Calculated properties

Formula; Symmetry; Functional; Remark; ΔE_mix vs. I4mm SrIrGe3 and I4mm SrIrSi3 [meV/atom]
SrIrSiGe2; Fmm2; LDA; doubtful: it includes the strain energy of another functional's geometry; 18.65